Simulation summary

Crystal  System  Method  Remark  ETS − E(separated reactants) [eV]  Activation barrier from the adsorbed state [eV]
a-SiO₂ with a surface OH coverage of 4.1 per nm²  reaction O-H* + Hf(NMe2)4 → O-Hf(NMe2)3* + HNMe2 (Hf(NMe2)4 = tetrakis(dimethylamido)hafnium) at a full inhibitor layer of trimethoxy(propyl)silane (bound by Si(nPr)(OMe)3 + H* → SiC5H13O2* + CH4O; 2.8 per nm²), simulation cell cross-section 1.45 nm²  r2SCAN+rVV10  not checked against measurements; from a constrained structure, not a true saddle; one patch of a glass that a learned potential made; the slab has a lower form  1.49  2.17